Calculated properties

According to ωB97M-V/C-PCM//B3LYP-D4, the Si(SiH$_3$)$_3$–Br + HF reaction in water (Si–Br cleavage, cluster model of Si following a halogen etch) (1 further explicit water, etchant at 1 mol/L, associative path) (remark: this method missed its lab check) has a Gibbs free energy of the reactant complex relative to the separated reactants at 25 °C of 33.6 kJ/mol, a Gibbs free energy of the first transition state (Si-F bond formation and H transfer) relative to the separated reactants at 25 °C of 43.9 kJ/mol, a G(adduct intermediate) − G(separated reactants) at 25 °C of 45.7 kJ/mol and a G(product complex) − G(separated reactants) at 25 °C of 35.4 kJ/mol.
At the LC-ωPBE-D3(BJ)/SMD//B3LYP-D4 level, the aqueous cleavage of the Si-Si bond of Si(AsH2)(SiH3)(OH)-SiH3 (a cluster model of silicon with arsenic) by water (microsolvated by 3 additional waters, in pure water, direct adduct-free channel) (remark: this method missed its lab check) shows a Gibbs free energy of the reactant complex relative to the separated reactants at 25 °C of 11.5 kJ/mol, a Gibbs free energy of TS1 (Si–O formation, Si–Si cleavage and H transfer) relative to the separated reactants at 25 °C of 122.4 kJ/mol, a Gibbs free energy change from the separated reactants to the bond-cleaved intermediate bearing a new group on the central atom at 25 °C of 106.3 kJ/mol and a G(product complex) − G(separated reactants) at 25 °C of -69.6 kJ/mol.
According to r²SCAN-D4/SMD//B3LYP-D4, the oxidative attack of H$_2$O$_2$ on the Si–Si bond of Si(OH)F$_2$–SiH$_3$ (a cluster representing silicon) in water (3 additional explicit water molecules, 1 M etchant, stepwise oxidation) (remark: this method missed its lab check) has a Gibbs free energy of the reactant complex relative to the separated reactants at 25 °C of 16.0 kJ/mol, a G(adduct intermediate) − G(separated reactants) at 25 °C of 30.3 kJ/mol, a G$_{rel}$ of TS2 (Si–O formation + Si–Si scission + O–O scission + H transfer, 25 °C, zero at isolated reactants) of 27.4 kJ/mol and a G(product complex) − G(separated reactants) at 25 °C of -520.8 kJ/mol.
According to LC-ωPBE-D3(BJ)/SMD//B3LYP-D4, SiH(GeH$_3$)$_2$-H + H2O (aqueous Si-H cleavage, SiGe cluster model) (microsolvated by 3 additional waters, in pure water, direct adduct-free channel) (remark: this method missed its lab check) has a Gibbs free energy of the reactant complex relative to the separated reactants at 25 °C of 17.6 kJ/mol, a G(TS) − ΣG(isolated reactants) at 25 °C for Si–O formation and Si–H scission with transfer of 4 H of 131.1 kJ/mol and a G(product complex) − G(separated reactants) at 25 °C of -27.2 kJ/mol.
At the ωB97M-V/SMD//B3LYP-D4 level, aqueous-phase scission of the germanium–oxygen bond in Ge(OH)$_3$-OGe(OH)$_3$ (a molecular model for GeO$_2$) by H$_2$O$_2$ (whose oxygen–oxygen bond stays intact) (3 extra explicit H2O, [etchant] = 1 M, associative pathway) (remark: this method missed its lab check) shows a Gibbs free energy of the reactant complex relative to the separated reactants at 25 °C of 11.2 kJ/mol, a G(first intermediate, adduct) − G(separated reactants) at 25 °C of 47.1 kJ/mol, a relative free energy at 25 °C of the adduct formed as the second intermediate, with the sum of the isolated reactants set to zero of 43.8 kJ/mol, a ΔG(separated reactants → Ge-O cleavage TS3) at 25 °C of 43.9 kJ/mol and a G(product complex) − G(separated reactants) at 25 °C of 35.1 kJ/mol.
At the LC-ωPBE-D3(BJ)/SMD//B3LYP-D4 level, the aqueous cleavage of the Sn-O bond of Sn(CH3)(OH)2-OSn(OH)2CH3 (a cluster model of a tin-oxo resist) by Cl⁻ (with 3 extra explicit water molecules and 1 M etchant, route where the new group first attaches to the metal) (remark: this method missed its lab check; includes the metal's uptake of water; the metal may hold too few waters; forms with a further bridge, which can be much lower, were left out) shows a Gibbs free energy of the reactant complex relative to the separated reactants at 25 °C of 4.9 kJ/mol, a ΔG(separated reactants → intermediate) at 25 °C, with the bond still intact and a new ligand other than water on the metal of -23.5 kJ/mol, a free energy of the second transition state (Sn–O bond breaking) relative to the isolated reactants at 25 °C of 7.9 kJ/mol and a G(product complex) − G(separated reactants) at 25 °C of -6.6 kJ/mol.
According to ωB97M-V/SMD//B3LYP-D4, the aqueous cleavage of the Si-O bond of Si(OH)2-O in the ring Si(OH)2O(Si(OH)2O) (a cluster model of strained SiO2) by OH⁻ (3 extra explicit H2O, [etchant] = 1 M, associative pathway) (remark: this method missed its lab check) has a Gibbs free energy of the reactant complex relative to the separated reactants at 25 °C of -39.8 kJ/mol, a first transition-state Gibbs energy referenced to infinitely separated reactants (silicon–oxygen bond formation and 2 hydrogen transfers, 25 °C) of 4.5 kJ/mol, a G(adduct intermediate) − G(separated reactants) at 25 °C of -64.4 kJ/mol, a free energy of the second transition state (Si–O bond breaking) relative to the isolated reactants at 25 °C of -61.5 kJ/mol and a G(product complex) − G(separated reactants) at 25 °C of -112.6 kJ/mol.
At the PBE0-D3(BJ)/SMD//B3LYP-D4 level, the Ge wet-etch step modeled by Ge-Ge cleavage of the GeH$_2$(GeH$_3$)-GeH$_3$ cluster with HF in water (explicit solvation by 3 extra waters, 1 molar etchant, direct channel, not via an adduct) (remark: this method missed its lab check) shows a Gibbs free energy of the reactant complex relative to the separated reactants at 25 °C of 22.6 kJ/mol, a ΔG‡ relative to separated reactants (Ge-F forming, Ge-Ge breaking, 4 H transfers, 25 °C) of 163.4 kJ/mol and a G(product complex) − G(separated reactants) at 25 °C of 51.6 kJ/mol.
According to PBE0-D3(BJ)/SMD//B3LYP-D4, the H$_2$SO$_4$-assisted Si(NHSiH$_3$)$_3$-NH$_2$ + H2O reaction (aqueous Si–N cleavage, silicon nitride cluster model) (explicit solvation by 3 extra waters, 1 molar etchant in preassociated form, associative channel) (remark: this method missed its lab check) has a Gibbs free energy of the reactant complex relative to the separated reactants at 25 °C of -27.7 kJ/mol, a relative Gibbs energy of TS1 (Si-O formation, 25 °C, separated reactants taken as zero) of 14.9 kJ/mol, a G(first intermediate, adduct) − G(separated reactants) at 25 °C of -0.6 kJ/mol, a ΔG(separated reactants → TS2) at 25 °C (H transfer) of 6.2 kJ/mol, a relative free energy at 25 °C of the adduct formed as the second intermediate, with the sum of the isolated reactants set to zero of -2.2 kJ/mol and an Int3 adduct free energy vs. free reactants (25 °C) of -39.6 kJ/mol.
According to ωB97M-V/SMD//B3LYP-D4, the reaction in which H$_3$PO$_4$ cleaves the Ti–N bond of Ti(OH)$_3$-NH$_2$, a model fragment of an oxidised titanium nitride surface, in an aqueous medium (with 3 extra explicit water molecules and 1 M etchant, route where the new group first attaches to the metal) (remark: this method missed its lab check; includes the metal's uptake of water; the metal may hold too few waters) has a Gibbs free energy of the reactant complex relative to the separated reactants at 25 °C of -20.3 kJ/mol, a relative Gibbs energy of TS1 (Ti-O formation, 25 °C, separated reactants taken as zero) of -13.5 kJ/mol, a ΔG of the first intermediate (bond unbroken, new non-aqua ligand on the metal) vs. separated reactants at 25 °C of -51.3 kJ/mol, a ΔG of TS2 vs. separated reactants (Ti–O formation, 25 °C) of -20.2 kJ/mol, a relative Gibbs energy ΔG of INT2 (bond uncleaved, incoming non-water group bound to the metal, 25 °C, separated reactants as zero) of -51.8 kJ/mol and a Gibbs free energy change from the isolated reactants to the third transition state (coupled Ti-N cleavage and H transfer) at 25 °C of -13.0 kJ/mol.
At the r²SCAN-D4/SMD//B3LYP-D4 level, Si–Ge bond oxidation in SiH$_2$(GeH$_3$)-GeH$_3$ (SiGe cluster model) by aqueous H$_2$SO$_5$ (microsolvated by 3 additional waters, 1 M etchant with its components preassociated, oxidation in a single step) (remark: this method missed its lab check) shows a Gibbs free energy of the reactant complex relative to the separated reactants at 25 °C of 31.9 kJ/mol, a Gibbs energy of the transition state relative to the separated reactants (Si-O forms, Ge-O forms, Si-Ge breaks, O-O breaks and 2 H transfers, 25 °C) of 82.9 kJ/mol and a G(product complex) − G(separated reactants) at 25 °C of -403.5 kJ/mol.
At the ωB97M-V/SMD//B3LYP-D4 level, the aqueous reaction between the OH⁻ anion and SiH(SiH$_3$)$_2$-H (a cluster analogue of silicon) that breaks the Si–H bond (6 extra explicit H2O, [etchant] = 1 M, associative pathway) (remark: this method missed its lab check) shows a Gibbs free energy of the reactant complex relative to the separated reactants at 25 °C of 27.0 kJ/mol, a relative Gibbs energy of TS1 (Si-O formation, 25 °C, separated reactants taken as zero) of 49.7 kJ/mol, a G(adduct intermediate) − G(separated reactants) at 25 °C of 33.2 kJ/mol, a free energy of the second transition state (Si–H bond breaking and hydrogen transfer) with respect to the isolated reactants at 25 °C of 69.2 kJ/mol and a G(product complex) − G(separated reactants) at 25 °C of -54.3 kJ/mol.
At the ωB97M-V/C-PCM//B3LYP-D4 level, the H$_3$PO$_4$-assisted Si(OH)$_3$-NH$_2$ + H2O reaction (aqueous Si–N cleavage, silicon nitride cluster model) (3 extra explicit H2O, [etchant] = 1 M, associative pathway) (remark: this method missed its lab check) shows a Gibbs free energy of the reactant complex relative to the separated reactants at 25 °C of -14.1 kJ/mol, a relative Gibbs energy of TS1 (Si-O formation, 25 °C, separated reactants taken as zero) of 24.8 kJ/mol, a G(first intermediate, adduct) − G(separated reactants) at 25 °C of 11.8 kJ/mol, a relative free energy at 25 °C of the adduct formed as the second intermediate, with the sum of the isolated reactants set to zero of -2.7 kJ/mol, a ΔG(separated reactants → Si-N cleavage TS3) at 25 °C of -1.5 kJ/mol and a G(product complex) − G(separated reactants) at 25 °C of -66.4 kJ/mol.
At the ωB97M-V/C-PCM//B3LYP-D4 level, the aqueous cleavage of the Si-O bond of Si(CH3)3-OSi(OH)3 (a cluster model of a silylated oxide or low-k film) by water (helped by F⁻) (explicit solvation by 3 extra waters, 1 molar etchant, direct channel, not via an adduct) (remark: this method missed its lab check) shows a Gibbs free energy of the reactant complex relative to the separated reactants at 25 °C of 8.9 kJ/mol, a Gibbs energy of the transition state relative to the separated reactants (Si-O forms, Si-O breaks and H transfer, 25 °C) of 111.1 kJ/mol and a G(product complex) − G(separated reactants) at 25 °C of 19.5 kJ/mol.
According to ωB97M-V/C-PCM//B3LYP-D4, the aqueous cleavage of the Si-O bond of Si(CH3)(OH)2-OSiH3 (a cluster model of a low-k organosilicate) by HF2⁻ (3 further explicit waters, etchant at 1 mol/L, associative path) (remark: this method missed its lab check) has a Gibbs free energy of the reactant complex relative to the separated reactants at 25 °C of 12.8 kJ/mol, a Gibbs free energy of the first transition state (Si-F bond formation and H transfer) relative to the separated reactants at 25 °C of 59.8 kJ/mol, a G(adduct intermediate) − G(separated reactants) at 25 °C of 48.9 kJ/mol, a Gibbs free energy ΔG at 25 °C of the second transition state, in which the Si–O bond breaks and H is transferred, referenced to infinitely separated reactants of 56.4 kJ/mol and a G(product complex) − G(separated reactants) at 25 °C of 8.6 kJ/mol.
At the r²SCAN-D4/SMD//B3LYP-D4 level, H$_3$PO$_4$-induced splitting of Ga(OH)$_2$(H$_2$O)-PH$_2$ (GaP model cluster) at its Ga–P bond under aqueous conditions (with 3 extra explicit water molecules and 1 M etchant, route where the new group first attaches to the metal) (remark: this method missed its lab check; includes the metal's uptake of water; the metal may hold too few waters) shows a Gibbs free energy of the reactant complex relative to the separated reactants at 25 °C of -30.5 kJ/mol, a relative Gibbs energy of TS1 (Ga-O formation, 25 °C, separated reactants taken as zero) of -4.4 kJ/mol, a ΔG of the first intermediate (bond unbroken, new non-aqua ligand on the metal) vs. separated reactants at 25 °C of -49.4 kJ/mol, a G(TS2, 2 H transfers) − G(separated reactants) at 25 °C of 6.5 kJ/mol, a relative Gibbs energy ΔG of INT2 (bond uncleaved, incoming non-water group bound to the metal, 25 °C, separated reactants as zero) of -28.6 kJ/mol and a G(product complex) − G(separated reactants) at 25 °C of -44.3 kJ/mol.
According to PBE0-D3(BJ)/SMD//B3LYP-D4, the aqueous cleavage of the B-O bond of [B(OH)F2-OSiH3]⁻ (a cluster model of borosilicate glass) by water (helped by H3PO4) (reactants plus 3 explicit H2O, etchant conc. 1 M, dissociative mechanism) (remark: this method missed its lab check) has a Gibbs free energy of the reactant complex relative to the separated reactants at 25 °C of -1.2 kJ/mol, a Gibbs energy of the first transition state relative to the separated reactants (B-O breaks and H transfer, 25 °C) of 66.9 kJ/mol, a G$_{rel}$ of the intermediate (bond cleaved without replacement, T = 25 °C, isolated reactants as zero) of 51.8 kJ/mol and a G(product complex) − G(separated reactants) at 25 °C of 5.0 kJ/mol.
According to LC-ωPBE-D3(BJ)/SMD//B3LYP-D4, the aqueous oxidation of the Si-H bond of Si(OSiH3)3-H (a cluster model of silicon's native oxide) by H2O2 with NH3 (microsolvated by 3 additional waters, 1 M etchant with its components preassociated, oxidation via a stepwise route) (remark: this method missed its lab check) has a Gibbs free energy of the reactant complex relative to the separated reactants at 25 °C of 38.5 kJ/mol, a relative Gibbs energy of TS1 (Si-O formation, 25 °C, separated reactants taken as zero) of 64.4 kJ/mol, a G(adduct intermediate) − G(separated reactants) at 25 °C of 35.9 kJ/mol, a free energy of the second transition state (formation of the H-O bond with cleavage of the Si-H and O-O bonds) with respect to the isolated reactants at 25 °C of 109.7 kJ/mol and a G(product complex) − G(separated reactants) at 25 °C of -437.5 kJ/mol.
At the ωB97M-V/C-PCM//B3LYP-D4 level, the aqueous cleavage of the Si-O bond of Si(CH=CH2)(OH)2-OSiH3 (a cluster model of a low-k film or a silane's monolayer) by HF2⁻ (3 extra explicit H2O, [etchant] = 1 M, associative pathway) (remark: this method missed its lab check) shows a Gibbs free energy of the reactant complex relative to the separated reactants at 25 °C of 10.7 kJ/mol, a relative Gibbs energy of TS1 (Si-F formation, 25 °C, separated reactants taken as zero) of 55.0 kJ/mol, a G(adduct intermediate) − G(separated reactants) at 25 °C of 39.4 kJ/mol, a Gibbs free energy ΔG at 25 °C of the second transition state, in which the Si–O bond breaks and H is transferred, referenced to infinitely separated reactants of 49.6 kJ/mol and a G(product complex) − G(separated reactants) at 25 °C of 17.8 kJ/mol.
At the DLPNO-CCSD(T)/CBS//B3LYP-D4 plus ωB97M-V/SMD solvation level, Si nitride Si-N scission by HF (Si(OH)$_3$-N(SiH$_3$)$_2$ cluster, aqueous phase) (3 extra explicit H2O, [etchant] = 1 M, associative pathway) (remark: this method missed its lab check) shows a Gibbs free energy of the reactant complex relative to the separated reactants at 25 °C of 23.3 kJ/mol, a first transition-state Gibbs energy referenced to infinitely separated reactants (silicon–fluorine bond formation and 2 hydrogen transfers, 25 °C) of 74.9 kJ/mol, a G(first intermediate, adduct) − G(separated reactants) at 25 °C of 49.8 kJ/mol, a ΔG(separated reactants → TS2) at 25 °C (H transfer) of 71.9 kJ/mol, a relative free energy at 25 °C of the adduct formed as the second intermediate, with the sum of the isolated reactants set to zero of 19.2 kJ/mol and a ΔG(separated reactants → Si-N cleavage TS3) at 25 °C of 20.2 kJ/mol.
According to LC-ωPBE-D3(BJ)/SMD//B3LYP-D4, the hydrolysis by H2O(l) of the P–O linkage in phosphosilicate glass modeled as the PO(OH)$_2$-OPO(OH)$_2$ cluster (microsolvated by 3 additional waters, in pure water, direct adduct-free channel) (remark: this method missed its lab check) has a Gibbs free energy of the reactant complex relative to the separated reactants at 25 °C of -42.5 kJ/mol, a relative free energy of the TS (P-O formation, P-O cleavage and 3 H transfers, separated reactants = 0, 25 °C) of 59.4 kJ/mol and a G(product complex) − G(separated reactants) at 25 °C of -67.7 kJ/mol.
At the r²SCAN-D4/SMD//B3LYP-D4 level, the aqueous cleavage of the Si-O bond of Si(C2H5)(OH)2-OSiH3 (a cluster model of a low-k film or a silane's monolayer) by F⁻ (3 extra explicit H2O, [etchant] = 1 M, associative pathway) (remark: this method missed its lab check) shows a Gibbs free energy of the reactant complex relative to the separated reactants at 25 °C of 13.9 kJ/mol, a relative Gibbs energy of TS1 (Si-F formation, 25 °C, separated reactants taken as zero) of 55.9 kJ/mol, a G(adduct intermediate) − G(separated reactants) at 25 °C of 42.3 kJ/mol, a free energy of the second transition state (Si–O bond breaking) relative to the isolated reactants at 25 °C of 61.4 kJ/mol and a G(product complex) − G(separated reactants) at 25 °C of 21.8 kJ/mol.
At the r²SCAN-D4/SMD//B3LYP-D4 level, the HF$_2$⁻-induced splitting of the Si–Si linkage in Si(SiH$_3$)$_2$(OH)-SiH$_3$ (a molecular model of silicon) in water with NH$_4$⁺ present (explicit solvation by 3 extra waters, 1 molar etchant in preassociated form, associative channel) (remark: this method missed its lab check) shows a Gibbs free energy of the reactant complex relative to the separated reactants at 25 °C of 21.3 kJ/mol, a relative Gibbs energy of TS1 (Si-F formation, 25 °C, separated reactants taken as zero) of 63.0 kJ/mol, a G(adduct intermediate) − G(separated reactants) at 25 °C of 39.4 kJ/mol, a Gibbs energy ΔG of the second TS (silicon–silicon bond cleavage and hydrogen transfer) relative to the separate reactants at 25 °C of 91.1 kJ/mol and a G(product complex) − G(separated reactants) at 25 °C of -66.6 kJ/mol.
According to LC-ωPBE-D3(BJ)/SMD//B3LYP-D4, the aqueous cleavage of the Si-O bond of Si(CH3)(OH)2-OSiH3 (a cluster model of a low-k organosilicate) by water (helped by NH4⁺) (3 extra explicit H2O, [etchant] = 1 M, associative pathway) (remark: this method missed its lab check) has a Gibbs free energy of the reactant complex relative to the separated reactants at 25 °C of 20.9 kJ/mol, a first transition-state Gibbs energy referenced to infinitely separated reactants (silicon–oxygen bond formation and 2 hydrogen transfers, 25 °C) of 110.3 kJ/mol, a G(adduct intermediate) − G(separated reactants) at 25 °C of 108.7 kJ/mol, a G$_{rel}$ of the second TS (Si–O bond rupture with 2 H transfers, 25 °C, isolated reactants = 0) of 108.4 kJ/mol and a G(product complex) − G(separated reactants) at 25 °C of 38.2 kJ/mol.